First-principles data

## tetragonal platinum copper antimonide (Pt9CuSb2) (P4/mmm)
r²SCAN results
Drude plasma frequency: 2.45 eV
√⟨v_F²⟩: 2.71 ×10⁵ m/s
ρλ: 24.4 ×10⁻¹⁶ Ω m²
lowest Drude plasma frequency: 2.16 eV
maximum Drude plasma frequency: 2.58 eV
ρ_0λ along the best axis: 22.3 ×10⁻¹⁶ Ω m²

## monoclinic intermetallic MoNi2Pd6 (C2/m)
r²SCAN results
Drude plasma frequency: 3.74 eV
√⟨v_F²⟩: 2.68 ×10⁵ m/s
ρλ: 10.6 ×10⁻¹⁶ Ω m²
lowest Drude plasma frequency: 2.45 eV
maximum Drude plasma frequency: 5.32 eV
ρ_0λ along the best axis: 5.31 ×10⁻¹⁶ Ω m²

## monoclinic intermetallic Ca3Au4In2 (C2/m)
r²SCAN results
Drude plasma frequency: 4.21 eV
√⟨v_F²⟩: 5.55 ×10⁵ m/s
ρλ: 17.3 ×10⁻¹⁶ Ω m²
lowest Drude plasma frequency: 3.00 eV
maximum Drude plasma frequency: 5.27 eV
ρ_0λ along the best axis: 11.2 ×10⁻¹⁶ Ω m²

## monoclinic barium nickel carbide (Ba3NiC4) (C2/m)
r²SCAN results
Drude plasma frequency: 2.74 eV
√⟨v_F²⟩: 3.85 ×10⁵ m/s
ρλ: 27.6 ×10⁻¹⁶ Ω m²
lowest Drude plasma frequency: 2.12 eV
maximum Drude plasma frequency: 3.25 eV
ρ_0λ along the best axis: 18.9 ×10⁻¹⁶ Ω m²

## rhombohedral silver manganese fluoride (Ag6MnF12) (R-3)
r2SCAN+U results
Drude plasma frequency: 0.67 eV
√⟨v_F²⟩: 0.77 ×10⁵ m/s
ρλ: 91.4 ×10⁻¹⁶ Ω m²
lowest Drude plasma frequency: 0.52 eV
maximum Drude plasma frequency: 0.73 eV
ρ_0λ along the best axis: 78.4 ×10⁻¹⁶ Ω m²

## La3BiTe2 (P-3m1)
r2SCAN+rVV10 results
Drude plasma frequency: 3.65 eV
√⟨v_F²⟩: 5.78 ×10⁵ m/s
ρλ: 22.2 ×10⁻¹⁶ Ω m²
lowest Drude plasma frequency: 3.37 eV
maximum Drude plasma frequency: 3.78 eV
ρ_0λ along the best axis: 20.5 ×10⁻¹⁶ Ω m²

## cubic intermetallic CaYAuZn (F-43m)
r²SCAN results
Drude plasma frequency: 5.01 eV
√⟨v_F²⟩: 6.23 ×10⁵ m/s
ρλ: 12.9 ×10⁻¹⁶ Ω m²

## cubic intermetallic ScNi (Pm-3m)
r²SCAN results
Drude plasma frequency: 6.57 eV
√⟨v_F²⟩: 6.26 ×10⁵ m/s
ρλ: 7.18 ×10⁻¹⁶ Ω m²